DFT results

We ran DFT-r2SCAN on the (100) surface of TaRhPt (Pnma) and found that its surface energy σ is 2.02 J/m2.
We ran r2SCAN+rVV10 on the (311) surface of PtTlBi (F-43m) and found that its surface energy σ is 0.70 J/m2.
We ran DFT-r2SCAN on the Tl2ZnO2(1 0 1) surface (Ibam, no. 72) (remark: perhaps lowered by a distortion) and found that its surface energy σ is 0.11 J/m2.
When the Sc2ZrInP2S2(0001) surface (R-3m, no. 166) is calculated with DFT-r2SCAN, the surface energy σ is 0.06 J/m2.
When the Sc3ZrN4(1 0 0) surface (I4/mmm, no. 139) is calculated with DFT-r2SCAN, the surface energy σ is 1.45 J/m2.
We ran DFT-r2SCAN on the MgIr2Al(3 3 1) surface (Fm-3m, no. 225) and found that its surface energy σ is 2.47 J/m2.
We ran DFT-r2SCAN on the YNi3Zn9(0 1 0) surface (C2/m, no. 12) (no spin) and found that its surface energy σ is 1.47 J/m2.
When the CaLaN3(1 0 1) surface (I41md, no. 109) is calculated with DFT-r2SCAN (remark: may be polar), the surface energy σ is 0.88 J/m2.